Simulation summary

* ZrTi3Rh6 (space group P21/m): r2SCAN states at the Fermi level 0.55 per eV per atom
* W3CoB4 (space group Pmm2): r2SCAN states at the Fermi level 0.34 per eV per atom
* NbMoPt14 (space group P4/mmm): r2SCAN states at the Fermi level 0.82 per eV per atom
* Ti2NiPtGa2 (space group P-6m2): r2SCAN states at the Fermi level 0.48 per eV per atom
* Ti2Ni3Zn2 (space group R-3m): r2SCAN states at the Fermi level 0.51 per eV per atom
* SmGa2 (space group P6/mmm): r2SCAN states at the Fermi level 0.38 per eV per atom
* Sc2Ru3Si4 (space group C2/c): r2SCAN states at the Fermi level 0.43 per eV per atom
* CaSn4 (space group Cmcm): r2SCAN states at the Fermi level 0.48 per eV per atom